Calculated properties

We ran r2SCAN on AgGaTe$_{2}$ (silver gallium ditelluride) (space group I$\bar{4}$2d) and found that its lattice thermal conductivity in its best direction at 300 K by the Boltzmann equation in r2SCAN is 1.75 W/(m K).

When Zn$_{2}$GeSe$_{4}$ (space group I$\bar{4}$2m) is calculated with r2SCAN, the lattice thermal conductivity in its best direction at 300 K by the Boltzmann equation in r2SCAN is 9.23 W/(m K).

We ran r2SCAN on huntite-type neodymium aluminium borate and found that its lattice thermal conductivity in its best direction at 300 K by the Boltzmann equation in r2SCAN is 10.12 W/(m K).

We ran r2SCAN on BaSiTeO$_{6}$ (space group P312) and found that its lattice thermal conductivity in its best direction at 300 K by the Boltzmann equation in r2SCAN is 10.60 W/(m K) and its rise in the lattice thermal conductivity in r2SCAN at 300 K with one isotope of each element is 1.29 %.

When Cu$_{2}$CdSiSe$_{3}$S (space group Cm) is calculated with r2SCAN, the lattice thermal conductivity in its best direction at 300 K by the Boltzmann equation in r2SCAN is 3.49 W/(m K).

When K$_{2}$PdAs$_{2}$ (space group Cmcm) is calculated with r2SCAN, the lattice thermal conductivity in its best direction at 300 K by the Boltzmann equation in r2SCAN is 1.01 W/(m K).

We ran r2SCAN on Sc$_{6}$WO$_{12}$ (space group R$\bar{3}$) and found that its lattice thermal conductivity in its best direction at 300 K by the Boltzmann equation in r2SCAN is 7.08 W/(m K).

When Li4TiS4 (space group I-42m) is calculated with r2SCAN, the lattice thermal conductivity in its best direction at 300 K by the Boltzmann equation in r2SCAN is 4.12 W/(m K).

We ran r2SCAN on ZnAlSbTe (space group R3m) and found that its lattice thermal conductivity in its best direction at 300 K by the Boltzmann equation in r2SCAN is 16.11 W/(m K) and its rise in the lattice thermal conductivity in r2SCAN at 300 K with one isotope of each element is 4.0 %.

When Lu$_{3}$GaO$_{6}$ (space group R$\bar{3}$) is calculated with r2SCAN, the lattice thermal conductivity in its best direction at 300 K by the Boltzmann equation in r2SCAN is 11.49 W/(m K).

We ran r2SCAN on ordered Cd$_{0.25}$Zn$_{0.75}$Se (space group P$\bar{4}$3m) and found that its lattice thermal conductivity in its best direction at 300 K by the Boltzmann equation in r2SCAN is 8.30 W/(m K).

We ran r2SCAN on SrSc$_{2}$O$_{4}$ (strontium scandate) (space group Cmcm) and found that its lattice thermal conductivity in its best direction at 300 K by the Boltzmann equation in r2SCAN is 11.31 W/(m K).